Calculated properties

According to r2SCAN, the HfNbC2 (0001) surface (R-3m) (a half layer of Nb termination above C) has a change in distance of the outermost Nb atoms from the slab midplane on relaxation of -0.29 Å.
According to r2SCAN+rVV10, the CaYCuTe3 (100) surface (P2_1/m) (CuTe termination above Ca) has a change in distance of the outermost Te atoms from the slab midplane on relaxation of 0.15 Å and a change in distance of the outermost Cu atoms from the slab midplane on relaxation of -0.44 Å.
At the r2SCAN level, the BeCN2 (110) surface (I-42d) (N termination above BeC) shows a change in distance of the outermost N atoms from the slab midplane on relaxation of -0.15 Å.
According to r2SCAN, the ZrTi2N4 (130) surface (Cmcm) (ZrN termination above 2 N) has a change in distance of the outermost Zr atoms from the slab midplane on relaxation of -0.22 Å and a change in distance of the outermost N atoms from the slab midplane on relaxation of 0.10 Å.
According to r2SCAN, the Fe3Se4 (20-1) surface (C2/m) (Se termination above Se and Fe) has a change in distance of the outermost Se atoms from the slab midplane on relaxation of 0.00 Å.
At the r2SCAN level, the (110) face of calciborite (CaB2O4) (Pccn) (Ca termination above O) shows a change in distance of the outermost Ca atoms from the slab midplane on relaxation of -0.25 Å.
According to r2SCAN, the La5Ir2O12 (001) surface (C2/m) (a half layer of Ir termination above 2 O) has a change in distance of the outermost Ir atoms from the slab midplane on relaxation of -0.97 Å.
At the r2SCAN+rVV10 level, the Sr3ScSb3 (100) surface (P2_1/c) (SrSb termination above Sr) shows a change in distance of the outermost Sb atoms from the slab midplane on relaxation of -0.10 Å and a change in distance of the outermost Sr atoms from the slab midplane on relaxation of -0.24 Å.
According to r2SCAN, the CsC8 (0001) surface (P6_222) (a half layer of Cs termination above 8 C) has a change in distance of the outermost Cs atoms from the slab midplane on relaxation of -0.05 Å.
At the r2SCAN+rVV10 level, the La2PS (110) surface (P4/mmm) (La2PS termination above La2PS) shows a change in distance of the outermost La atoms from the slab midplane on relaxation of -0.12 Å, a change in distance of the outermost S atoms from the slab midplane on relaxation of -0.01 Å and a change in distance of the outermost P atoms from the slab midplane on relaxation of 0.06 Å.
At the r2SCAN level, the ZrCr5P3 (10-1) surface (P2_1/m) (Zr termination above 2 Cr) shows a change in distance of the outermost Zr atoms from the slab midplane on relaxation of -0.40 Å.
According to r2SCAN, the YCo4B4 (101) surface (P4_2/nmc) (a half layer of Y2B2 termination above Co) has a change in distance of the outermost Y atoms from the slab midplane on relaxation of 0.06 Å and a change in distance of the outermost B atoms from the slab midplane on relaxation of -0.23 Å.